Co in Fd-3m
functional: MEAM (force field)
G_VRH: 88.19 GPa
Young's modulus (Voigt–Reuss–Hill average): 227.7 GPa
E − E_hcp: 145.4 meV/atom
measured: Co (P63/mmc): Young's modulus = 211 GPa (modulus in tension); Co (hcp (A3), P63/mmc): shear modulus = 79.92 GPa

P1 Ta1 in I4₁md
functional: PBEsol
G_VRH: 121.1 GPa
Young's modulus (Voigt–Reuss–Hill average): 306.9 GPa
C11: 371.7 GPa
C12: 182.5 GPa
C13: 145.9 GPa
C33: 305.7 GPa

Mo1 S1 Se1 in P6₃mc
functional: PBE+D3(BJ)
G_VRH: 44.30 GPa
Young's modulus (Voigt–Reuss–Hill average): 106.6 GPa
C11: 208.3 GPa
C12: 47.31 GPa
C13: 12.55 GPa

SnTiS2Se2 in P3m1
functional: rVV10
G_VRH: 19.67 GPa
Young's modulus (Voigt–Reuss–Hill average): 50.17 GPa
C11: 112.5 GPa
C12: 30.64 GPa
C13: 15.17 GPa
C33: 38.20 GPa

GaBAsSb in R3m
functional: PET-OMAD-S (machine-learned potential)
G_VRH: 48.60 GPa
Young's modulus (Voigt–Reuss–Hill average): 121.0 GPa
C11: 150.3 GPa
C12: 45.79 GPa
C13: 36.95 GPa
C33: 172.3 GPa

ordered MnGa₀.₅Al₀.₅Sn in P4mm
functional: MACE-MPA-0 (machine-learned potential)
G_VRH: 39.10 GPa
Young's modulus (Voigt–Reuss–Hill average): 97.97 GPa
C11: 116.9 GPa
C12: 24.55 GPa
C13: 45.15 GPa
C33: 138.8 GPa

Al1 In2 P3 in I4̄m2, fixed In₂AlAs₃ cell
functional: MACE-MPA-0 (machine-learned potential)
G_VRH: 31.10 GPa
Young's modulus (Voigt–Reuss–Hill average): 76.16 GPa
C11: 94.28 GPa
C12: 12.39 GPa
C13: 31.83 GPa
C33: 73.95 GPa

C5 Cr4 Ta1 in R3̄m
functional: PET-OMat-S (machine-learned potential)
G_VRH: 137.4 GPa
Young's modulus (Voigt–Reuss–Hill average): 343.0 GPa
C11: 394.8 GPa
C12: 117.6 GPa
C13: 162.5 GPa
C33: 369.7 GPa